First-principles data

Within PBEsol ΔSCF on r2SCAN+rVV10 geometries, a C atom (in C5H3F6O2; bonded to 3 F and C; one of 2 alike) of reacted hexafluoroacetylacetone (enol) (turned into C5H3F6O2 (with H from the slab, on Si)) on Si(100)-(2×1), with one H on each dimer atom (coverage 0.85 per nm²) (remark: its lab check passed, but had no case like this; other products may be lower) is found to have a core-level C 1s binding energy (from the vacuum level of the adsorbate-free surface, calibrated to one measured line) of 296.78 eV.
Within ωB97M-V/SMD//B3LYP-D4, the SiH(OSiH3)2–OSiH3 + OH⁻ reaction in water (Si–O cleavage, cluster model of HSQ) (3 further explicit waters, etchant at 1 mol/L, associative path) (remark: this method missed its lab check) is found to have a gas-phase electronic part of the Gibbs energy barrier at 25 °C of -75.1 kJ/mol, a continuum solvation part of the Gibbs energy barrier at 25 °C of 51.1 kJ/mol, a zero-point part of the Gibbs energy barrier at 25 °C of 3.4 kJ/mol, a thermal enthalpy part of the Gibbs energy barrier at 25 °C of -2.9 kJ/mol and an entropic (-TΔS) part of the Gibbs energy barrier at 25 °C of 62.3 kJ/mol.